formula, system, functional, remark, angle of the motion from the c axis (for the defect's Si) [degrees]
quartz-type GeO2, "Si on the Ge site paired with Y on the Ge site, charge -1, C1 symmetry, local vibrational mode: the 6th highest of 7, in a phonon gap", DFT-r2SCAN, the structure may be metastable in r2SCAN, 54